{"compound": "InAgSc2", "space_group": "No. 225", "method": "HISS", "volume [Å³/atom]": 21.4}